PET-OMat-S (machine-learned potential) gives MoZn2Ga (space group P4/mmm) a ΔEf of -0.01 eV per atom.
vdW-DF-cx predicts that In2Al2SbAs3 (space group Cm, no. 8) has a ΔEf of -0.23 eV per atom.